Simulation summary

Na2FeO3 (space group P-1)
functional: r2SCAN+U shifted to the HSE06 gap
calculated absorption onset relative to the band gap: 0.06 eV
energy at which direct absorption first reaches 10 per micrometre: 3.02 eV
direct absorption coefficient at 589 nm: 0.00 per μm
photovoltaic efficiency limit of a 0.5 μm film from direct optical transitions: 12.7 %

Ir-Au-Sn compound IrAuSn₄ (space group P4/mmm)
functional: r2SCAN
absorption cross section per unit volume of a small sphere in water from 400 to 700 nm: 14 μm²/μm³
absorption cross section per unit volume of a small sphere in water from 700 to 1350 nm: 5.0 μm²/μm³

Mg-Rh-In compound MgRh₃In₂ (space group P-3m1)
functional: r2SCAN
absorption cross section per unit volume of a small sphere in water from 400 to 700 nm: 19 μm²/μm³
absorption cross section per unit volume of a small sphere in water from 700 to 1350 nm: 5.9 μm²/μm³

yttrium iridium sulfide Y₃IrS₂ (space group I4/mmm)
functional: r2SCAN
V_zz(S): -1.19 ×10²¹ V/m²
S-site field-gradient asymmetry parameter: 0.00
S quadrupolar coupling constant C_Q (absolute value): 2.00 MHz
highest S NQR frequency: 0.998 MHz

Zr-Cu-In compound Zr₂Cu₂In (space group P4/mbm)
functional: r2SCAN
mean atomic volume: 18.0 A^3/atom

Sr₆InCr(BO₃)₆ (space group R-3)
functional: r2SCAN+U
electron density-of-states effective mass: 9.3 m0
effective density of states in the conduction band at 300 K: 7.1e+20 per cm³
ΔE to next CB (same spin): 0.00 eV
opposite-spin CB edge relative to the overall CB minimum: 0.48 eV
hole eff. mass: 17 m0
density of states effective mass of holes: 13 m0

Y-Mg-Sn compound Y₆Mg₅Sn (space group Cmmm)
functional: r2SCAN
d_NN(Y–Mg): 3.21 angstrom
d_NN(Y–Sn): 3.27 angstrom

Mg3SnBr8 (space group R-3m)
functional: r2SCAN with spin–orbit coupling
valence-band spin splitting Δ_v: 0.00 meV
linear spin-splitting coefficient for holes: 0.00 eV Å
CB spin splitting: 0.00 meV
CB spin-splitting coefficient α: 0.00 eV Å